Calculations on H2 adsorbed on amorphous InGaZnO4 with 6.9 OH per nm² (coverage 0.86 per nm², intact) with HSE06-D3//r²SCAN+rVV10 (remark: not checked against measurements; one small patch, and a learned potential made the glass; the surface is metastable, as it has a lower form) yield an E$_{ads}$ (negative for stable adsorption) of -0.15 eV.
Calculations on the reaction Ir(EtCp)(CO)2* → Ir(CO)2* + (EtCp)* on Ir(111) with rev-vdW-DF2 (remark: this method missed its lab check) yield a transition-state energy relative to the adsorbed reactant of 0.39 eV and a transition-state energy relative to the gas-phase reactant of -3.24 eV.
Calculations on the first intermediate in the aqueous cleavage of the Si-O bond of Si(NH2)3-OSiH3 (a cluster model of silicon oxynitride) by HF (3 further explicit waters, etchant at 1 mol/L, associative path; at this point: adduct) with B3LYP-D4/C-PCM yield a Si–O distance to the leaving group of 1.677 Å.
With PBE0-D3(BJ)/SMD//B3LYP-D4 with no outer waters, we obtain for the aqueous conversion of [WO2(C2H4NO2)(OH)(H2O)] (distorted octahedral, singlet, ligand bound by 1 amine N and 1 carboxyl O) to [WO2(C2H5NO2)(OH)2(H2O)] (octahedral, singlet, ligand bound by 1 carboxyl O, protonated at amine N) (balanced by liquid water; ligand, in any protonation state: glycinate) (remark: not checked against measurements) a standard Gibbs free energy change at 25 °C of 2.3 kJ/mol.
Calculations on the gas-phase ligand exchange Si(CH3)3(N(CH3)2) + AlCl3 → SiCl(CH3)3 + Al(N(CH3)2)Cl2 with transition-state theory with Eckart tunneling on ωB97M-V//ωB97X-D3(BJ) (remark: not checked against measurements; overstated, as the saddle lies below the reactants; the pair may be trapped as a complex) yield a common logarithm of the high-pressure limiting rate coefficient in cm³ molecule⁻¹ s⁻¹ at 100 °C of -15.2, a common logarithm of the high-pressure limiting rate coefficient in cm³ molecule⁻¹ s⁻¹ at 200 °C of -15.4, a common logarithm of the high-pressure limiting rate coefficient in cm³ molecule⁻¹ s⁻¹ at 300 °C of -15.6 and a common logarithm of the high-pressure limiting rate coefficient in cm³ molecule⁻¹ s⁻¹ at 400 °C of -15.7.
Calculations on one CO molecule in hydrogenated amorphous silicon carbide (a-SiC:H, 42 at.% H, Si$_{40}$C$_{44}$H$_{60}$ cell) (at one cell's bottleneck, in a ring of 10 Si and 10 C atoms, centred 1.61 Å from the nearest atom of the undisturbed glass, closest contact C to H 1.85 Å, at the transition state) with r²SCAN+rVV10 (remark: the glass is a bond-switching model; for the intact gas, which may also react with the glass) yield a net Bader charge on the molecule of -0.11 e, a bond length r of the molecule of 1.144 Å, a maximum displacement magnitude among the glass matrix atoms of 1.09 Å and a host strain energy of 0.97 eV.
With ωB97M-V//r²SCAN+rVV10, we obtain for HNEtMe adsorbed on bare Si(100), with buckled dimers (p(2×2)) (coverage 0.85 per nm², intact) (remark: the same calculation in r2SCAN+rVV10 missed its lab check) an E$_{ads}$ (negative for stable adsorption) of -2.21 eV.
Calculations on the aqueous cleavage of the Si-O bond of Si(OH)2(O⁻)-OSiH3 (a cluster model of SiO2 in an alkali) by water (helped by H3PO4) (3 further explicit waters, etchant at 1 mol/L, associative path) with r²SCAN-D4/SMD//B3LYP-D4 (remark: this method missed its lab check; in ωB97M-V/SMD it lies below a neighboring minimum, so is no barrier from that side) yield a free energy of the hydrogen-transfer transition state TS2 with respect to the isolated reactants at 25 °C of -19.5 kJ/mol and a relative Gibbs energy of the third transition state (hydrogen transfer, 25 °C, separated reactants = 0) of -14.7 kJ/mol.
With r2SCAN, we obtain for a recoiling Mg atom in MgO (Fm-3m) (bonded to 6 O, 184-atom cell at 0 K, kicked along [-1 -0.15 0.14], 12° from pointing at a bonded neighbour, on a line that passes 0.4 Å from the O atom 2.0 Å ahead, one trajectory after a recoil of 81 eV) (remark: not checked against measurements) a stored defect energy after relaxation of 9.40 eV.
With r2SCAN, we obtain for the O-site Cl dopant in amorphous InGaZnO (In/Ga/Zn = 4/1/1) (mean over sites, Fermi level at the conduction band minimum, against ½Cl2 and ½O2) (remark: a learned potential made the glass; not checked against measurements; some sites trap no further electrons) a formation energy of the defect in the +1 charge state of 1.47 eV.
Calculations on Ru(C2H5)Cp(CO) adsorbed on Ru(10-15) with rev-vdW-DF2 yield a net Bader charge of the adsorbate of -0.75 e, a change in work function due to adsorption of one adsorbate per 1.69 nm² of -0.41 eV and an ω$_{max}$ of the adsorbate (harmonic) of 3102 cm^-1.
Calculations on a regular O atom near the interface of amorphous Al2O3 on β-Ga2O3(-201) (1.1 Å into the amorphous Al2O3 from interface 1, total charge +1, reaction: O-H → H on another O, sought towards the channel's middle) with r2SCAN (remark: one path at one site in one model; the end is hardly a minimum; not checked against measurements) yield an E$_{TS}$ − E$_{FS}$ of 0.03 eV.
Calculations on the conversion of MoO(NH$_2$)Cl* and H* to MoO(NH$_2$)* and HCl* on the mixed Mo–N termination of β-Mo$_2$N(001) with RPBE//rev-vdW-DF2 (remark: this method puts whole depositions too far uphill) yield a reaction energy for separately adsorbed reactants and products of 1.60 eV.
Calculations on the SiH$_2$(OH)-SnH$_3$ cluster model of SiGeSn at the second transition state of Si–Sn cleavage by F⁻(aq) (3 further explicit waters, etchant at 1 mol/L, direct path with no adduct; at this point: H transfer) with ωB97M-V/SMD//B3LYP-D4 yield an intrinsic atomic orbital (IAO) charge on the Si center of 1.42 e and an intrinsic atomic orbital (IAO) charge of the departing tin of 0.17 e.
With optB88-vdW//rev-vdW-DF2, we obtain for CH$_3$CH$_2$CHC_ads → CH$_3$CHCHC_ads + H_ads on aluminum-terminated Al$_3$Ti(110) (remark: the same calculation in rev-vdW-DF2 missed its lab check) a transition-state energy relative to the adsorbed reactant of 1.22 eV.
With ωB97X-D3(BJ), we obtain for the gas-phase oxidative addition Rh(C2H4)(acac) + HCl → RhH(C2H4)(acac)Cl (acac: acetylacetonate) (remark: a species has a lower, rearranged form) a ΔS$_r$(T = 298 K, P = 1 bar) of -146.6 J/(mol K) and a change in zero-point energy on reaction of 11.1 kJ/mol.
With HSE06 ΔSCF on r²SCAN geometries, we obtain for a vacancy of Zr in ZrSiO4 (I41/amd) (charge -2, atom: O with 1 O at 1.49 Å, 1 Si at 1.71 Å and 1 Zr at 2.38 Å, 2.3 Å from the defect) (remark: such values missed their lab check) an O 1s core-level shift (CLS) referenced to the ideal bulk crystal of 2.09 eV.
Calculations on Ca-doped wurtzite GaN with 6.25% cation substitution and compensating N vacancies on 2.08% of N sites (stress-free, one quasi-random Ga45Ca3N47 cell) with HSE06 (remark: not checked against measurements) yield a lattice constant a of 3.224 Å and a c-axis length of 5.213 Å.
With r²SCAN ΔSCF, we obtain for the C-Ge pair (CN–GeSi) in beta-silicon nitride (P6$_3$/m, #176) (charge +1, on the N site with 3 Si at 1.73 Å, atom: C with 1 N at 1.69 Å, 2 Si at 1.89 to 1.90 Å and 1 Ge at 1.95 Å, part of the defect) (remark: such values missed their lab check) a C 1s binding energy minus that of carbon substituting for silicon in charge state 0 of -4.33 eV, a C 1s initial-state CLS vs. C_Si (q = 0) of -3.89 eV and a core-hole screening contribution to the C 1s binding-energy shift with respect to substitutional C_Si with charge 0 of -0.44 eV.
Calculations on the second transition state in the aqueous cleavage of the B-O bond of B(OH)2-OPO(OH)2 (a cluster model of borophosphosilicate glass) by F⁻ (3 further explicit waters, etchant at 1 mol/L, associative path; at this point: B-O breaks) with ωB97M-V/SMD//B3LYP-D4 yield a B–O(leaving group) Wiberg bond index of 0.24, an intrinsic atomic orbital (IAO) charge on the B center of 0.99 e and an intrinsic atomic orbital (IAO) charge of the departing oxygen of -0.99 e.
With RPBE-D3//r²SCAN+rVV10, we obtain for AlMe3 adsorbed on α-cristobalite SiO2(101) with 4.9 OCH3 per nm² (coverage 0.61 per nm², reacted: split into AlC2H6 (on O) and C2H6 (with CH3 from the surface, unbound), 1 Al-C bond opened) (remark: not checked against measurements; counts from the monomer, though the vapour can be largely dimers; other products may be lower) a reactive chemisorption energy, gas-phase reference (negative = exothermic) of -2.98 eV.
With r2SCAN, we obtain for tetragonal (P42/nmc) ZrO2 with Ce on 6.25% of the cation sites (clamped to the polar phase's (111) plane at -3% biaxial strain, in its own lowest orientation, one quasi-random Zr30Ce2O64 cell) (remark: not checked against measurements; the tetragonal cell is distorted, and is tetragonal only on average) a short lattice constant of the pseudocubic cell of 5.167 Å, a pseudocubic lattice parameter b$_{pc}$, with a$_{pc}$ ≤ b$_{pc}$ ≤ c$_{pc}$ of 5.180 Å and a longest pseudocubic lattice parameter of 5.368 Å.
With ωB97X-D3(BJ), we obtain for the gas-phase oxidative addition RhCp + CH3OH → RhH(CH3O)Cp a product O-H distance for the bond that was broken of 2.44 Å, a Mayer's bond order for the ruptured oxygen-hydrogen bond in the reaction product of 0.00, a new Rh–O bond length in the product of 2.02 Å, a Mayer bond order between the newly bonded Rh and O atoms in the product of 0.60, a new Rh–H bond length in the product of 1.54 Å and a Mayer bond order between the newly bonded Rh and H atoms in the product of 0.90.
Calculations on the Si-H pair (Si$_\text{Hf}$–H$_\text{i}$) in monoclinic hafnium oxide (P2$_1$/c, #14) (charge -1) with r2SCAN (remark: such values missed their lab check, which had only other elements) yield a Hf 4f binding energy shift from the defect-free crystal in the initial-state approximation, for one atom 3.4 Å from the defect centre (lower value of 2 site types at this distance) of -0.33 eV, an initial-state Hf 4f core-level binding energy shift relative to the pristine crystal for an atom 3.4 Å from the defect center (higher value of 2 inequivalent site types at that distance) of 0.06 eV, a ΔE$_B$(Hf 4f) relative to the perfect crystal (initial state, mean of 2 atoms 3.5 Å from the defect centre) of -0.38 eV and a Hf 4f binding energy shift relative to defect-free bulk in the initial-state approximation (single atom 3.6 Å from the defect centre) of -0.39 eV.